Computed values

According to DD-r2SCAN, Mo on Hf's site in monoclinic HfO2 (P21/c) (net spin 0 μB at charge +2 and 1 μB at charge +1) (remark: such values missed their lab check) has a full width at half maximum of the emission band at 0 K for electron capture at charge +2 of 0.56 eV.
According to DD-r2SCAN, the Pt interstitial (Pt_{i}) in low quartz (silicon dioxide) (net spin 1 μB at charge -1 and 0 μB at charge -2, in a metastable form at charge -1) (remark: one charge is never the lowest (negative U); such values missed their lab check) has a full width at half maximum of the emission band at 0 K for electron capture at charge -1 of 0.55 eV and an emission FWHM at 0 K for hole capture in charge state -2 of 0.53 eV.
According to HISS, the Ta interstitial (Ta_{i}) in 4H-silicon carbide (P63mc) (net spin 1 μB at charge +2 and 0 μB at charge +1) (remark: such values missed their lab check) has a full width at half maximum of the emission band at 0 K for electron capture at charge +2 of 0.33 eV and an emission FWHM at 0 K for hole capture in charge state +1 of 0.33 eV.
At the HISS level, a Sn-vacancy complex (VSi–SnSi) in diamond cubic silicon (Fd-3m) (net spin 1 μB at charge +1 and 2 μB at charge 0) (remark: it has rearranged away from the named sites; the spin is unsure; such values missed their lab check) shows a full width at half maximum of the emission band at 0 K for electron capture at charge +1 of 0.09 eV.
According to r2SCAN, Fe on Al's site in alpha-Al2O3 (R-3c) (net spin 2 μB at charge +1 and 3 μB at charge 0, in a metastable form at charge 0) (remark: a lower electronic state was found; such values missed their lab check) has a full width at half maximum of the emission band at 0 K for electron capture at charge +1 of 0.77 eV.
According to HISS, W on Ga's site in beta-Ga2O3 (C2/m) (on the Ga site with 6 O neighbours at a mean 2.00 Å, net spin 0 μB at charge +3 and 1 μB at charge +2) (remark: such values missed their lab check) has a full width at half maximum of the emission band at 0 K for electron capture at charge +3 of 0.57 eV.
At the DD-r2SCAN level, the N self-interstitial (N_{i}) in β-silicon nitride (P63/m) (net spin 1 μB at charge 0 and 0 μB at charge -1, in a metastable form at charge -1) (remark: such values missed their lab check) shows a full width at half maximum of the emission band at 0 K for electron capture at charge 0 of 0.70 eV and an emission FWHM at 0 K for hole capture in charge state -1 of 0.71 eV.
At the r2SCAN level, a Si-on-N substitution (SiN) in wurtzite aluminum nitride (P63mc) (net spin 2 μB at charge +1 and 1 μB at charge 0) (remark: such values missed their lab check) shows a full width at half maximum of the emission band at 0 K for electron capture at charge +1 of 0.48 eV and an emission FWHM at 0 K for hole capture in charge state 0 of 0.46 eV.
According to HSE06, a Si vacancy (VSi) in zinc-blende SiGe (an ordered alloy, net spin 2 μB at charge -2 and 1 μB at charge -3) (remark: the spin is unsure; such values missed their lab check) has an emission FWHM at 0 K for hole capture in charge state -3 of 0.09 eV.
According to DD-r2SCAN, Pt on Ga's site in InGaZnO4 (P2/m) (with its cations ordered, net spin 1 μB at charge +2 and 0 μB at charge +1) (remark: such values missed their lab check) has a full width at half maximum of the emission band at 0 K for electron capture at charge +2 of 0.48 eV.
At the DD-r2SCAN level, a vacancy–In defect pair (VN–InGa) in wurtzite gallium(III) nitride (net spin 0 μB at charge +3 and 1 μB at charge +2) (remark: such values missed their lab check) shows a full width at half maximum of the emission band at 0 K for electron capture at charge +3 of 0.39 eV.
According to HISS, a Cu-on-Hf substitution (CuHf) in HZO (Pc) (net spin 4 μB at charge +1 and 3 μB at charge 0) (remark: one charge is never the lowest (negative U); the same atoms are lower as another defect; the spin is unsure; such values missed their lab check) has a full width at half maximum of the emission band at 0 K for electron capture at charge +1 of 0.48 eV.